DFT results

When an O atom (bonded to 1 In and 3 Zn; to 2 In and 2 Zn without the defect; 3.87 Å from the defect) at an O vacancy (charge 0; the missing O was bonded to 1 In, 1 Ga and 1 Zn; nearest metals Ga at 1.4 Å, Zn at 1.8 Å, In at 2.2 Å, Zn at 3.0 Å and In at 3.5 Å) in a-InGaZnO₄ at a low density of 5.24 g/cm³ is calculated with DFT (r2SCAN) (remark: not checked against measurements; a learned potential made the glass; with the core hole its sign may differ), the initial-state O 1s binding-energy shift (relative to its element's mean in the defect-free film) is -0.33 eV and the initial-state O 1s binding-energy shift (relative to the same atom without the defect) is -0.21 eV.